Simulation summary

HfNbTi2O8 (Cmm2)
functional: PBE
density of states within about 0.4 eV of the Fermi energy: 0.341 states/eV per atom
spin polarisation near the Fermi level: 42.75 %
highest spin moment of any atom: 0.268 μB

Zr2Ta2TiSe10 (P3m1)
functional: rev-vdW-DF2
density of states within about 0.4 eV of the Fermi energy: 0.383 states/eV per atom

Nb2Co2CuAg (Pmma), +4.5% shear, axes [100] and [010]
functional: AM05
density of states within about 0.4 eV of the Fermi energy: 1.319 states/eV per atom
spin polarisation near the Fermi level: -2.74 %
highest spin moment of any atom: 0.410 μB

Hf3Si4N7 (Immm)
functional: vdW-DF2
density of states within about 0.4 eV of the Fermi energy: 0.259 states/eV per atom

Pd3As (I-4), +2% biaxial strain parallel to (001)
functional: PBE
density of states within about 0.4 eV of the Fermi energy: 0.440 states/eV per atom

MnFe2CoNi8 (C2/m), +2% uniaxial strain along [100]
functional: PBEsol
density of states within about 0.4 eV of the Fermi energy: 0.871 states/eV per atom
spin polarisation near the Fermi level: -42.25 %
highest spin moment of any atom: 3.103 μB

SnSi5C3Ge3 (P3m1), +1% axial strain in the [0001] direction
functional: PBEsol+D3(BJ)
density of states within about 0.4 eV of the Fermi energy: 0.144 states/eV per atom

RbTa2O5 (Cmmm)
functional: r²SCAN+rVV10
density of states within about 0.4 eV of the Fermi energy: 0.174 states/eV per atom

CoNiSi4 (C2/m), -1.5% axial strain in the [001] direction
functional: PBEsol
density of states within about 0.4 eV of the Fermi energy: 0.200 states/eV per atom

TiRu3O8 (C2/m), -2% uniaxial strain along [001]
functional: PBE
density of states within about 0.4 eV of the Fermi energy: 0.715 states/eV per atom

Ti2MoAlC2 (P6_3mc), (11-20) in-plane biaxial strain of -3%, no out-of-plane cell relaxation
functional: r²SCAN
density of states within about 0.4 eV of the Fermi energy: 0.317 states/eV per atom
strain energy: 36.14 meV atom⁻¹
mean biaxial stress (tension positive): -16.57 GPa

HfTaSi (Pnma)
functional: revPBE+SOC
density of states within about 0.4 eV of the Fermi energy: 0.522 states/eV per atom